Computed values

formula  space group  case  theory  remark  result
MnI2  C2/m  -  r2SCAN+D3(BJ)  -  net moment 0.0 μB/atom
Sc2Pt6B  Fm-3m  -  OFR2  -  energy of formation -1.0 eV/atom
WIr7  Fm-3m  -  GFN1-xTB (tight binding)  -  bulk modulus 221 GPa
Ca2MgRhO6  R-3  (0001)-plane biaxial strain: -3.6%  rSCAN  not the ground state  density of states within about 0.2 eV of the Fermi level 0.698 states/eV per atom; largest spin moment on one atom 0.000 μB
La4Ag2CdGa  R-3m  -  PET-OMat-S (machine-learned potential)  -  elastic constant C44 9.75 GPa; Poisson's ratio (Hill average) 0.370; longitudinal speed of sound in a polycrystal 3.072 km/s; transverse speed of sound in a polycrystal 1.394 km/s; elastic Debye temperature 153.2 K
Cs4RhO4  C2/m  -  r²SCAN  -  net moment 0.3 μB/atom
V2AuAl  I4/mmm  -  rSCAN  -  density of states within about 0.2 eV of the Fermi level 0.651 states/eV per atom
RhPd5  Cmmm  -  PBEsol  -  bulk modulus 218 GPa
V4GaGeC2  P-6m2  -  r²SCAN  -  volume 12 Å³/atom
NaAlSiO4  I-4  -  rMGGAC  -  calculated smallest direct gap 6.001 eV
SrPdF6  R-3  -  SevenNet-l3i5 (machine-learned potential)  -  bulk modulus 22 GPa
Ni2Cu7Sn3  P3m1  -  r²SCAN  -  volume 14 Å³/atom